DFT results

Crystal  Symmetry  Functional  net spin moment [μB per atom]
BiS2Sc  #166  r2SCAN+rVV10  0.0